Simulation summary

Ir(111), with a quarter layer of O in fcc hollows (2×2), surface Ir atom (bonded to 9 Ir, and to Ru of the adsorbate; 1.2 Å below the adsorbate-free surface's top heavy atom; one of 2 alike) beside the adsorbed product of the step Ru(EtCp)2 → Ru(EtCp)* + EtCp*, coverage 0.98 per nm² by r2SCAN+rVV10 (remark: the product may have lower forms) -> shortest bond length Ir-Ir 2.70 Å, longest bond length Ir-Ir 2.74 Å, bond length Ir-Ru (to the adsorbate) 2.63 Å